compound & symmetry & method & remark & ΔE$_f$ [eV atom⁻¹] \\
\hline
GeSi$_5$ & Cmc2$_1$, no. 36 & LDA & - & 0.11 \\
In$_3$Y$_2$SbTe$_6$ & Cm, no. 8 & PET-OMAD-S (machine-learned potential) & - & -0.66 \\
Sc$_2$RuIn & P4/mmm, no. 123 & PET-MAD-S 1.6 (machine-learned potential) & - & -0.67 \\
IrSn$_2$ & P4$_2$/mnm, no. 136 & r²SCAN & - & -0.22 \\
TiW2MoSi8 & Cmmm & PET-OMat-S (machine-learned potential) & - & -0.39 \\
Al$_4$AsTe$_3$ & I4/mmm, no. 139 & HSE & - & -0.25 \\
Y$_3$AlGeO$_8$ & Cm, no. 8 & r²SCAN & - & -3.04 \\
KLiZnS$_2$ & I$\bar{4}$m2, no. 119 & r²SCAN & - & -1.33 \\
CdGa2SiO6 & R3 & GGA-PBEsol & - & -1.96 \\
BaSrAgBi & F$\bar{4}$3m, no. 216 & GGA-PBEsol & - & -0.65 \\
ZrAgZn$_2$ & Fm$\bar{3}$m, no. 225 & optB88-vdW & - & -0.17 \\
Ca$_4$Pd$_4$ZnHg & C2/m, no. 12 & GGA-PBEsol & - & -0.67 \\
V$_4$SiC$_2$P & P$\bar{6}$m2, no. 187 & r2SCAN+D3(BJ)-ATM & - & -0.72 \\
ordered Sr$_{0.75}$Ca$_{0.25}$S & Cmmm, no. 65 & HSE & doubtful: it includes the strain energy of another functional's geometry & -2.32 \\
Ca2Na2SeTeF2 & P4mm & r2SCAN+rVV10 & - & -2.45 \\
scandium disilicide & Cmcm, no. 63 & r2SCAN+D3(BJ) & - & -0.57 \\
NaScS$_2$ & P$\bar{3}$m1, no. 164 & OFR2 & - & -1.88 \\
La2Cr2O3Se2 & I4/mmm & WC & not the ground state; doubtful: it includes the strain energy of another functional's geometry & -2.17 \\
Pb$_2$Sn$_2$CdTe$_5$ & P3m1, no. 156 & GGA-PBEsol & - & -0.32 \\
Rb$_2$LiIrBr$_6$ & P$\bar{3}$m1, no. 164 & HSE & - & -1.36 \\
V$_3$Mo & Immm, no. 71 & PET-OMAD-S (machine-learned potential) & - & -0.09 \\
Zn$_2$PBr & I$\bar{4}$2d, no. 122 & r2SCAN+D3(BJ)-ATM & - & -0.62 \\
Y$_2$PdRh & P4/mmm, no. 123 & revTPSS & - & -0.80 \\
Cd$_2$Zn$_3$Se$_3$Te$_2$ & R3m, no. 160 & HSE & - & -0.70 \\
InAl2P2Sb & Imm2 & LDA & - & -0.32 \\
SrAl$_2$H$_2$ & P$\bar{3}$m1, no. 164 & PET-OMAD-S (machine-learned potential) & - & -0.33 \\
Mg$_2$NiSi & P6$_3$/mmc, no. 194 & HSE & doubtful: it includes the strain energy of another functional's geometry & -0.29 \\
Cu$_2$Sn & P$\bar{3}$m1, no. 164 & HSE & - & 0.10 \\
Zn$_2$SnS$_4$ & I$\bar{4}$2m, no. 121 & r2SCAN+D3(BJ) & - & -0.80 \\
Na2SnF6 & P-31m & LDA & doubtful: it includes the strain energy of another functional's geometry & -2.85 \\
YGaV$_2$O$_8$ & I$\bar{4}$, no. 82 & r²SCAN & - & -2.66 \\
YLuGe2O7 & C2 & r²SCAN & - & -2.83 \\